Computed values

Calculations on an O atom (bonded to 1 In and 3 Zn at 1.98 to 2.12 Å) in amorphous indium gallium zinc oxide with an atomic ratio of In:Ga:Zn = 1:1:4 (pristine structure from quench run 4) with r²SCAN with semicore states (remark: such values missed their lab check; a learned potential made the glass; the sign means little, as η is near 1) yield a C_Q(¹⁷O) of 1.56 MHz.

With LAK on r²SCAN geometries, we obtain for an O atom (neighbours Ga at 1.82 Å (which has 4 O), Ga at 1.90 Å (3 O), Ga at 1.95 Å (5 O); 3.29 Å from the defect) at an O vacancy holding one H (charge 0; as H on metal; the missing O was bonded to 2 Ga and 1 Zn; nearest metals Ga at 1.9 Å, Ga at 2.0 Å, Zn at 2.3 Å, Ga at 3.2 Å and Ga at 3.3 Å) in amorphous Ga-Zn mixed oxide with a molar Ga-to-Zn ratio of 5:1 (remark: not checked against measurements; a learned potential made the glass; it may ionize in a larger cell; this form is never the stable one in HSE06) an A<sub>iso</sub>(¹⁷O) of -56.7 MHz, a ¹⁷O hyperfine principal value (smallest in magnitude) of -47.6 MHz, a ¹⁷O HFC tensor principal value of intermediate magnitude of -47.8 MHz and a largest-magnitude principal component of the oxygen-17 hyperfine interaction of -74.8 MHz.

With DFT-r2SCAN, we obtain for Ag on Ti's site in Ti2AlC in P63/mmc (remark: not checked against measurements) a solution energy of Ag relative to bulk Ag and bulk Ti of 3.74 eV.

With rev-vdW-DF2, we obtain for the elementary step cyclo[C(C(CH<sub>3</sub>)<sub>2</sub>)CHCHC(CH<sub>2</sub>)CHCH]* + O* -> cyclo[C(C(CH<sub>2</sub>)(CH<sub>3</sub>))CHCHC(CH<sub>2</sub>)CHCH]* + OH* on the Ru(0001) surface (remark: this method missed its lab check; the barrier may be too low, as DFT didn't follow the whole path) an E<sub>act</sub> vs. separately adsorbed reactants of 1.39 eV.

With optB88-vdW//r²SCAN+rVV10, we obtain for the reaction Ru(tmm)(CO)3 → Ru(tmm)(CO)2* + CO (Ru(tmm)(CO)3 = tricarbonyl(trimethylenemethane)ruthenium) at a full inhibitor layer of trimethoxy(propyl)silane (bound by Si(nPr)(OMe)3 + H* → SiC5H13O2* + CH4O; 1.6 per nm²), less one molecule per cell, on amorphous Ta2O5 with 4.7 OH per nm² (1.27 nm² cell) (remark: not checked against measurements; an unconfirmed saddle; one patch of a glass that a learned potential made; the slab has a lower form) an E<sub>TS</sub> relative to the separated reactants of 0.71 eV, an E<sub>a</sub> from the adsorbed state of 1.52 eV and a transition-state destabilization by the inhibitor (positive if raised), inhibited minus uninhibited surface at their respective best sites of 0.16 eV.

With B2GP-PLYP-D3(BJ)//ωB97X-D3(BJ), we obtain for the gas-phase dissociation SiHBrI → SiHI + Br (remark: not checked against measurements) a bond dissociation energy (BDE) at 0 K of 2.68 eV.

Calculations on a freestanding anatase (I41/amd) TiO<sub>2</sub> (100) slab with 3 cation layers (zero adsorbate coverage) with PBEsol on r²SCAN+rVV10 geometries (remark: not checked against measurements; it may have no barrier to the lower form; only metastable) yield a surface energy (mean of both faces) of 0.8 J/m^2 and an absolute vacuum-level difference between the two surfaces of 0.00 eV.

Calculations on a stack of SiO2 on GaN(1-100) (interface ID: 1) with DFT-r2SCAN (remark: one small model of the interface; the same calculation in HSE06 missed its lab check) yield a VBM difference, GaN minus amorphous SiO<sub>2</sub> of 0.61 eV and a conduction band edge offset between GaN and amorphous SiO<sub>2</sub> (positive when the GaN edge is lower) of 3.39 eV.